According to r2SCAN+rVV10, C12H16N2O4Se [C2, monoclinic] has an avg. Bader charge (C) of 0.02 e, an avg. Bader charge (H) of 0.24 e, an avg. Bader charge (O) of -1.15 e, an avg. Bader charge (N) of -1.22 e and an avg. Bader charge (Se) of 2.95 e.

At the r2SCAN level, intermetallic Ti5CrIr4 [P4/mmm, tetragonal] shows a Fermi-level density of states g(EF) in the presence of SOC of 0.89 per eV per atom and a cohesive energy per atom with spin-orbit coupling (SOC) of 5.96 eV per atom.

According to r2SCAN, ScPt2Ga [I4/mmm] has a mean Sc Bader volume of 9.4 Å³, a mean Pt Bader volume of 20.4 Å³ and a mean Ga Bader volume of 13.0 Å³.

According to r2SCAN, KAu3Si2 [C2/m] has a ħω_p of 1.31 eV, a √⟨v_F²⟩ of 3.78 ×10⁵ m/s, a product of resistivity and mean free path of 113 ×10⁻¹⁶ Ω m², a lowest free-carrier plasma energy of 1.21 eV, a ħω_p (max) of 1.43 eV and a product of resistivity and electron mean free path along the most favourable axis of 101 ×10⁻¹⁶ Ω m².

At the r2SCAN+rVV10 level, Y5Bi4As [I4/mmm] shows an yttrium 4d occupation number per atom of 1.9, a bismuth 6s occupation number per atom of 1.6, a centroid of the occupied Bi 6s PDOS (EF = 0) of -10.81 eV, a bismuth 6p occupation number per atom of 3.9, a centroid of the occupied Bi 6p PDOS (EF = 0) of -2.27 eV and an arsenic 4s occupation number per atom of 1.6.

At the r2SCAN level, Sc6Al2CO [Fm-3m] shows a volume-normalised absorption cross-section of a small spherical particle in water over 400–700 nm of 13 μm²/μm³ and a volume-normalised absorption cross-section of a small spherical particle in water over 700–1350 nm of 3.3 μm²/μm³.

According to r2SCAN, SrCaHf2O6 [Pmc21] has a stiffness matrix element C44 of 106 GPa, a stiffness matrix element C55 of 101 GPa and a stiffness matrix element C66 of 91.6 GPa.

According to r2SCAN, intermetallic Ni3Rh7 [C2/m, monoclinic] has a resistivity–mean free path product along the worst axis of 8.30 ×10⁻¹⁶ Ω m² and a spin polarization of the current of -18 %.

According to r2SCAN+rVV10, RbGdSiSe4 [P21, monoclinic] has a hole effective mass along the b axis of 0.34 m0, a hole effective mass at 6° from the a axis of 4.6 m0 and an effective mass of holes at 6° to the ab-plane normal of 12 m0.

According to r2SCAN, lanthanum yttrium carbide (LaYC3) [I213, cubic] has a reflectivity at 450 nm of 26 %, a reflectivity at 550 nm of 36 %, a reflectivity at 633 nm of 63 % and a reflectivity at 650 nm of 65 %.

According to r2SCAN, bismuth oxide (Bi3O5) [C2/m, monoclinic] has a reflectivity at 450 nm of 20 %, a reflectivity at 550 nm of 17 %, a reflectivity at 633 nm of 16 % and a reflectivity at 650 nm of 15 %.

At the r2SCAN level, intermetallic HfAuZn2 [Cmcm, orthorhombic] shows an interband ε2 at 0.5 eV of 54, an interband ε2 at 0.75 eV of 28, an interband ε2 at 1 eV of 32, an interband ε2 at 1.25 eV of 31, an interband ε2 at 1.5 eV of 22 and an interband ε2 at 2 eV of 16.